Formula	Symmetry	Functional	Remark	Energy of mixing from BaInO3 and SrInO3 in the Pm-3m structure [meV/atom]
Ba1 In2 O6 Sr1	Fm-3m, #225	DFT (LDA)	doubtful: the cell and its end members may not have kept one structure	3.161